DFT results

Within r²SCAN, tetragonal zinc titanium nitride (ZnTiN$_2$) (P$\bar{4}$m2) is found to have a G of 65 GPa and a Young's modulus of elasticity of 173 GPa.
Within r²SCAN, monoclinic zirconium tin oxide (ZrSn$_3$O$_8$) (P2/m) (temperature: 300) is found to have a lattice thermal conductivity along [001] at 300 K obtained by solving the BTE with r2SCAN force constants of 26.84 W/mK.
Within PBEsol, with the gap widened to HSE06's, HfOS (P213) (carriers: holes) is found to have an electronic dielectric constant with a scissor shift to the HSE06 band gap of 6.2 and a static dielectric constant ε$_0$ with a scissor correction to the HSE06 gap of 15.5.
monoclinic Ca1 Ge1 Li2 Sn1 Te4 (Cm) was studied in r²SCANh, where its calculated electronic band gap equals 1.5 eV.
Within Meep, on r²SCAN, orthorhombic Ni$_5$Zn$_3$ intermetallic (Cmmm) is found to have an ER of the wire-grid polarizer (WGP) at 365 nm of 20.7 dB and a transmission of the wire grid at 365 nm of 64 %.
Within Boltzmann equation in the hybrid HSE06, rhombohedral zinc palladium oxide (ZnPd$_3$O$_7$) (R$\bar{3}$) (temperature: 300) is found to have a HSE06-BTE ⟨κ$_l$⟩ at 300 K of 42.17 W/mK, a phonon thermal conductivity κ$_{ph}$ in the direction where it is lowest, from the Boltzmann equation with HSE06 at 300 K of 8.92 W/mK, a HSE06 Boltzmann-transport lattice thermal conductivity anisotropy (highest/lowest direction) at 300 K of 6.59, an average phonon linewidth-to-frequency ratio at 300 K from the Boltzmann transport equation with HSE06 of 0.60 % and a coherence fraction κ$_C$/κ$_L$ at 300 K (HSE06, BTE) of 1.00 %.
Within r²SCAN, a (110)-oriented surface of cubic scandium carbide (Sc$_2$C$_3$) (I$\bar{4}$3d) is found to have an E$_{vac}$ − E$_F$ of 3.8 eV.
Mn3Fe2N3 (I4/mmm) was studied in r²SCAN, where its calculated electronic band gap equals 0.0 eV.
The (0001) surface of BaLaSn2O6 (R32) was studied in r²SCAN+rVV10 (remark: perhaps lowered by a distortion), where its specific surface energy equals 0.5 J m⁻².
orthorhombic cobalt tantalum niobium oxide (CoTaNb$_2$O$_5$) (Amm2) was studied in Meep, on r²SCAN+U, where its ER of the wire-grid polarizer (WGP) at 365 nm equals 17.7 dB and its transmission of the wire grid at 365 nm equals 66 %.
tetragonal YAuGa$_6$ intermetallic (P4/mmm) (element: Y) was studied in r²SCAN, harmonic, where its one-dimensional root-mean-square displacement of yttrium at 298 K from r2SCAN equals 0.181 angstrom.
trigonal Ga1 La1 O9 Sr2 V2 (P$\bar{3}$m1) (spin polarisation off) was studied in r²SCAN, where its atomic volume equals 11 Å³ per atom.
Within r²SCAN+rVV10, Ra6Pt2TlBi (Pmc21) is found to have a largest site-resolved magnetic moment of 0.22 Bohr magnetons, a net magnetization of 0.01 T, an abs((N_↑ − N_↓)/(N_↑ + N_↓)) at E$_F$ of 28 % and an energy advantage of parallel spin alignment over the best alternative arrangement of 15 meV per magnetic atom.
cubic SnWO$_4$ was studied in r²SCAN, where its D$_{calc}$ equals 6.11 g/cc, its signed distance to the hull of all other phases (positive above) equals 28 meV per atom and its crystal binding energy relative to isolated atoms equals 5.76 eV/atom.
Within r²SCAN, a (114)-oriented surface of tetragonal Al2 As1 Ga2 Sb3 (P$\bar{4}$m2) is found to have an ionisation energy of 5.0 eV.
Within r²SCAN+rVV10, orthorhombic molybdenum iodide (MoI$_3$) (Pmmn) is found to have a D$_{calc}$ of 5.50 g/cc, a signed distance to the hull of all other phases (positive above) of -46 meV per atom and a crystal binding energy relative to isolated atoms of 2.96 eV/atom.